Formula  Space group  Case  Functional  Remark  Result
bare rutile GeO2(110)  -  ordered monolayer of the alcohol C12H26O (R-OH → RO* + H*, R = dodecyl, H* on a surface anion), areal density 4.2 nm⁻², 3-molecule supercell  BEEF-vdW on rev-vdW-DF2 geometries  not checked against measurements; sensitive to the slab's thickness; protons moved, so the layer isn't quite the equation's product  monolayer formation energy per molecule from the uncoated substrate and the vapor (negative values favorable) -1.54 eV
AlN(10-10), with one NH2 on each top Al and one H on each top N  -  C atom (in C2H3O2, which has no bond to the surface; bonded to 3 H and C) of reacted acetic acid (split into C2H3O2 (with no bond to the surface) and H (on N)), coverage 1.08 per nm²  r²SCAN ΔSCF on r²SCAN+rVV10 geometries  not checked against measurements; other products may be lower  C 1s core-level shift with respect to C bound to 3 H and another C in gaseous AcOH -2.43 eV; initial-state contribution to the C 1s core-level shift relative to C bonded to 3 H and C in gas-phase AcOH -1.19 eV; C 1s final-state shift vs. C with 3 H and one C as nearest neighbors in AcOH vapor -1.24 eV
hcp Ru (11-22)[1-100] symmetric tilt grain boundary containing Pd  -  1 solute atom per 0.95 nm²  r²SCAN  not checked against measurements; the host has moments that may be an artifact  E(solute at its most stable site on either fracture surface) − E(solute on a substitutional site in bulk Ru) -1.24 eV
hexafluorobutadiene adsorbed on bare MgO(100)  -  coverage 0.71 per nm², reacted: split into C4F5 (on Mg and O) and F (on Mg), 1 C-F bond opened  HSE06-D3//r²SCAN+rVV10  not checked against measurements; other products may be lower  adsorption energy with surface reaction, referenced to the gas-phase molecule (exothermic negative) -2.85 eV
H3PO4-mediated hydrolytic Ge–Ge scission of GeH(GeH3)2-GeH3, a cluster model for germanium, in water  -  3 additional explicit water molecules, 1 M etchant, direct pathway without adduct formation  r²SCAN-D4/SMD//B3LYP-D4  this method missed its lab check; in ωB97M-V/SMD it lies below a neighboring minimum, so is no barrier from that side  free energy of the hydrogen-transfer transition state TS2 with respect to the isolated reactants at 25 °C 149.2 kJ/mol
gas-phase reaction Ru(acac)2(CO)2 + C6H5OH → Ru(OC6H5)(acac)(CO)2 + Hacac  -  second reactant: a molecular model of a phenolic hydroxyl; surface modeled: an oxidised carbon mask, or a resist; Hacac: acetylacetone (enol), acac: acetylacetonate  r²SCAN-D4//ωB97X-D3(BJ)  not checked against measurements; the saddle lies below the separated products  enthalpy of the singlet transition state relative to the separated reactants at 298 K 1.1 kJ/mol
4H-SiC  P6_3mc  Cl_C-Ga_Si pair, ground-state configuration in each charge state  DD-r²SCAN  not checked against measurements  lowest eigenvalue of the elastic dipole tensor in charge state +2, with the Fermi level at the VBM (positive for lattice expansion) 13.5 eV; P_2 (principal elastic dipole components ordered P_1 ≤ P_2 ≤ P_3, positive = expansive), q = +2, E_F = E_VBM 21.0 eV; elastic dipole tensor, max. principal value (q = +2, E_F at VBM, > 0 for expansion) 24.1 eV
amorphous Ga-Zn oxide (Ga:Zn = 1:2)  -  O vacancy holding two H (charge +2)  r²SCAN  not checked against measurements; a learned potential made the glass; without the cell's charged background, about 0.2 eV higher per unit of positive charge; with the core hole its sign may differ; some sites include a lasting rearrangement of the glass  initial-state O 1s core-level shift (CLS) in binding energy versus the same atoms in the pristine host, averaged first over non-OH O within a 4 Å radius of the defect and then over 7 defect sites 0.16 eV; initial-state O 1s BE shift (avg. over non-OH O within 4 Å of the defect vs. same atoms without it, min. of 7 sites) 0.07 eV; initial-state O 1s BE shift (avg. over non-OH O within 4 Å of the defect vs. same atoms without it, max. of 7 sites) 0.28 eV